Within DFT-r2SCAN, F on O's site next to N on O's site in monoclinic HfO2 in P21/c (charge 0, on the O site with 3 Hf at 2.04 to 2.14 Å and the O site with 4 Hf at 2.14 to 2.25 Å, atom: Hf with 5 O at 2.05 to 2.23 Å, 1 N at 2.11 Å and 1 F at 2.31 Å, 2.1 Å from the defect) is found to have a Hf Bader charge q (ground state) of 2.60 e and a shift in the QTAIM atomic charge of Hf from its value in the defect-free crystal of -0.05 e.